wurtzite indium(III) nitride, (101̄0)-oriented surface, 9.2 Å thick layer by r²SCAN+D3(BJ)-ATM -> ionization potential 5.21 eV
Bi2S3 (R-3m), sheet, 1 layer by PBE+D3 -> electron affinity 5.58 eV
Zr2Se3S (Cm) by revTPSS (remark: doubtful: it includes the strain energy of another functional's geometry) -> energy of formation -1.44 eV per atom
Cu₅Ag₃ (I4/mmm) by WC -> bulk modulus 146 GPa
rock-salt sodium fluoride (Fm3̄m), (001)-oriented surface, 6.9 Å thick layer by SCAN -> calculated band gap 6.50 eV [observed: bulk NaF (NaCl structure, Fm-3m): band gap = 11.6 eV]
zirconium oxide (C2/m), (100)-oriented surface, 19.0 Å thick layer by revPBE -> ionization potential 6.84 eV
Li3TlTe3 (Pm-3m), Sn substituting for Tl, 1 in 4 by PBEsol (remark: doubtful) -> density of states within about 0.4 eV of the Fermi level 0.302 states/eV per atom
LiAuO (I4/mmm), (100) surface, 13.8 Å film by rev-vdW-DF2 -> work function 6.13 eV